Simulation summary

| formula | space group | system | theory | remark | D(E) averaged from about 0.2 eV below to about 0.2 eV above EF [states/eV per atom] |
|---|---|---|---|---|---|
| MoTa2 | C2/m | - | N12 | - | 0.854 |
| InIr | C2/m | (100) facet, thickness t = 12.0 Å | r²SCAN+SOC | - | 0.606 |
| In4AuSb | R-3m | (11-20) facet, thickness t = 4.6 Å | HSE06 hybrid DFT | doubtful | 0.358 |
| BaSi2 | P6/mmm | (10-11) facet, thickness t = 17.3 Å | DFT-LDA | - | 0.395 |
| TaMo2C | - | (11-20) film, about 8 Å thick (on the ordered crystal's own axes), with W for the outermost Mo | r2SCAN meta-GGA | - | 0.717 |
| AlGa2Ni2 | - | thin (11-20)-oriented layer, ~8 Å thick, indexed on the ordered crystal's axes, outermost Al replaced by In | r2SCAN meta-GGA | - | 0.406 |
| RhHfSi | Pnma | (100) facet, thickness t = 12.9 Å | r2SCAN meta-GGA | - | 0.525 |
| Ca4Sr2Ba | P3m1 | - | r2SCAN meta-GGA | - | 1.220 |